PBEsol run on otherwise hydrogen-saturated 2×1 silicon (001) surface, band of the Ge-Si stretch of SiH3 bonded to Ge (2 modes per cell) at the reacting site after the step Si2H6(g) → SiH3* + SiH3* (at neighbouring atoms of two dimers in one row (bare Ge and bare Ge)), 2.4 nm² supercell (remark: not checked against measurements; the product may have lower forms; rough, from few k-points) finished: IR intensity per cell summed over both in-plane directions = 1.1 km/mol
B2GP-PLYP-D3(BJ)//ωB97X-D3(BJ) run on process SiF3(OAc)(g) + e⁻ → SiF3(g) + OAc⁺(g, rearranged) + 2e⁻ (remark: not checked against measurements) finished: thermodynamic threshold energy at 0 K = 12.95 eV
LAK on r2SCAN geometries run on a-InGaZnO (In:Ga:Zn = 1:3:2), Zn atom (bonded to 4 O; 3.88 Å from the defect) at an O vacancy holding two H (charge +2; as one H on metal and a hydroxyl; the missing O was bonded to 1 Ga and 3 Zn; nearest metals Ga at 1.7 Å, Zn at 2.1 Å, Zn at 2.2 Å, Zn at 2.7 Å and Ga at 3.0 Å) (remark: such values missed their lab check; a learned potential made the glass; includes a lasting rearrangement of the glass) finished: C_Q (e²qQ/h) of ⁶⁷Zn = -27.2 MHz
r2SCAN with half a core hole run on underdense amorphous InGaZnO4 of density 4.75 g/cm³, O atom (of a hydroxyl; neighbours Ga at 1.92 Å (which has 4 O), In at 2.15 Å (5 O); H at 0.973 Å; 0.97 Å from the defect) at interstitial H (charge +1; as a hydroxyl; nearest metals Ga at 2.6 Å, In at 2.8 Å, Ga at 2.9 Å, Zn at 3.0 Å and Zn at 3.4 Å), 1 eV broadening applied, energy calibrant: measured ZnO peak (remark: such values missed their lab check; a learned potential made the glass) finished: photon energy at which the O K-edge absorption cross section first reaches 0.25 Mb = 534.08 eV, spectral centroid E_c of the oxygen K-edge absorption in the range 528 to 548 eV = 540.02 eV, O K-edge XANES peak energy (peak 1 of 2) = 538.7 eV, energy of the 2nd of 2 maxima in the oxygen K-edge X-ray absorption spectrum = 544.5 eV
optB88-vdW//rev-vdW-DF2 run on atomic H adsorbed on Al/Ni-terminated NiAl(110) precovered with 3.7 (Cp) per nm², 1.64 nm² cell (remark: the same calculation in rev-vdW-DF2 missed its lab check on clean surfaces) finished: formation energy relative to H2(g) = -0.22 eV
RPBE run on Ti-terminated C49 TiSi2(010) / 8 O atoms per nm² / Si2-terminated C49 TiSi2(010) junction, bottom layer named first, in-plane close-packed directions parallel (remark: the same calculation in r2SCAN missed its lab check; an idealized interface; the parted faces rebuild; a lower structure may exist) finished: work of separation W_sep at the weakest plane = 0.87 J/m^2
HSE06 run on monoclinic HfO2, point defect Ir_i, spin magnetic moments of 1 and 0 μB in charge states 0 and -1, respectively, metastable in charge state 0 (remark: one charge is never the lowest (negative U); such values missed their lab check) finished: emission FWHM at 0 K for electron capture in charge state 0 = 0.52 eV
RPBE ΔSCF on r2SCAN+rVV10 geometries run on pristine ruthenium (0001) substrate, O atom (bonded to 3 Ru of the surface) of the adsorbed product of the step RuO4 → RuO3* + O*, surface concentration Γ = 0.99 nm⁻² (remark: its lab check passed, but had no case like this; the product may have lower forms) finished: O 1s binding energy (referenced to the Fermi level, calibrated to one measured line) = 530.39 eV
rev-vdW-DF2//r2SCAN+rVV10 run on bare molybdenum (110) facet, etch step HF(g) → F (on 3 Mo) + H (on 3 Mo) (HF breaking its H-F bond), surface unit cell of 1.12 nm² (remark: not checked against measurements) finished: activation energy E_a, referenced to the adsorbed state = 0.10 eV, energy of the transition state relative to the isolated reactants = -0.21 eV, barrier height for the reverse reaction = 1.76 eV
transition-state theory on optB88-vdW//r2SCAN+rVV10 run on clean (110) surface of tungsten, tetrakis(tert-butoxo)hafnium adsorbed on a full inhibitor layer of butylphosphonic acid (bound by BuPO3H2 → PC4H10O3* + ½ H2; 5.4 per nm²), 1.48 nm² surface unit cell (remark: not checked against measurements; with estimated vibrations) finished: log10 k_des (k_des in s⁻¹) for desorption of the intact molecule at 150 °C = 7.7, log10 k_des (k_des in s⁻¹) for desorption of the intact molecule at 250 °C = 10.3, log10 k_des (k_des in s⁻¹) for desorption of the intact molecule at 350 °C = 11.9
HSE06 on r2SCAN geometries run on amorphous oxide of Ga and Zn in the atomic ratio 1:2, O atom (bonded to 1 Ga and 3 Zn at 1.91 to 2.04 Å), defect-free, melt-quenched sample 1 (remark: such values missed their lab check; a learned potential made the glass) finished: C_Q(¹⁷O) = 1.84 MHz
r2SCAN-D4//ωB97X-D3(BJ) run on gaseous ZnEt2(PMe3), name: diethyl(trimethylphosphine)zinc (remark: not checked against measurements) finished: VIE = 7.28 eV, adiabatic ionization potential = 6.43 eV